compound	system	functional	remark	hole barrier (interface that the polarization points toward) [eV]
shorted metal-ferroelectric-metal structure of Pca2_1 Hf0.5Zr0.5O2(001) with Pd(111) as top and bottom electrodes	8 cation planes thick, ordered alloy, fcc Pd strained to fit the film, abrupt single-domain model, polarization counted from cubic fluorite	spin-polarized r²SCAN+rVV10 on geometries relaxed without spin	the same calculation in HSE06 missed its lab check; the electrode is strained by up to 5.4%	1.60